r²SCAN on r²SCAN+rVV10 geometries gives a Zn atom (bonded to 2 C, and to 4 Mo of the surface) of intact adsorbed ZnMe2 on clean Mo(110) (surface coverage 0.89 nm⁻²) (remark: at best metastable, as a reacted form is lower) a Q$_{Bader}$ of Zn (ground state) of 0.46 e, a Bader charge on Zn in the core-hole state, including the charge of the hole of 0.72 e and an extra electrons in the adsorbate's Bader volumes with the core hole relative to the ground state (overestimate of charge transfer) of 0.78.